With DFT (PBE), we obtain for neutral palladium on the zinc site (PdZn) in intermetallic PdZnAl4 (I222) (biaxial ε∥ = -1.2% on (100), 24 atoms/cell) a mean radial shift ⟨Δr⟩ of the defect's first neighbours (negative if inward) of -0.030 Å and a maximum change in position of a host atom of 0.110 Å.

Calculations on a neutral Bi vacancy (site 2 of 4) in Bi4P2Te5Se (P3m1) (36-atom cell) with DFT (PBEsol) yield a mean radial shift ⟨Δr⟩ of the defect's first neighbours (negative if inward) of 0.029 Å and a maximum change in position of a host atom of 0.184 Å.

With PBE+D3(BJ), we obtain for a neutral missing aluminum atom (VAl) (site 1 of 4) in ordered AlSe0.5S0.5 (R3m) (32 atoms/cell) a mean radial shift ⟨Δr⟩ of the defect's first neighbours (negative if inward) of -0.678 Å and a maximum change in position of a host atom of 1.245 Å.

With DFT (PBEsol), we obtain for a neutral missing tungsten atom (VW) in cubic O3W (32 atoms/cell) a mean radial shift ⟨Δr⟩ of the defect's first neighbours (negative if inward) of 0.024 Å and a maximum change in position of a host atom of 0.024 Å.

Calculations on neutral tantalum on the lithium site (TaLi) in ordered Na0.5Li0.5TaO3 (R3) (40 atoms/cell) with DFT (PBE) yield a mean radial shift ⟨Δr⟩ of the defect's first neighbours (negative if inward) of -0.097 Å and a maximum change in position of a host atom of 0.253 Å.

With DFT (PBE), we obtain for a neutral As vacancy in La2Co2AlAs (P4mm) (24-atom cell) a mean radial shift ⟨Δr⟩ of the defect's first neighbours (negative if inward) of 0.063 Å and a maximum change in position of a host atom of 0.114 Å.

Calculations on a neutral missing germanium atom (VGe) (next to 2 Ge and 2 Sn) in ordered Sn0.125Si0.375Ge0.5 (Pm) (32 atoms/cell) with DFT (PBE) yield a mean radial shift ⟨Δr⟩ of the defect's first neighbours (negative if inward) of -0.387 Å and a maximum change in position of a host atom of 0.555 Å.

Calculations on a neutral missing nickel atom (VNi) (next to 2 Fe, 8 Ni and 2 Os) in intermetallic OsFeNi6 (C2/m) (32 atoms/cell) with DFT (PBE) yield a mean radial shift ⟨Δr⟩ of the defect's first neighbours (negative if inward) of -0.037 Å and a maximum change in position of a host atom of 0.065 Å.